Simulation summary

With r²SCAN, we obtain for CaPd5P (space group P4/mmm) an average Ca Bader charge of 1.32 e, an average Pd Bader charge of -0.28 e and an average P Bader charge of 0.06 e.

With r²SCAN, we obtain for CaFe2Al2B (space group P4/mmm) an average Ca Bader charge of 1.34 e, an average Fe Bader charge of -0.96 e, an average Al Bader charge of 0.68 e and an average B Bader charge of -0.77 e.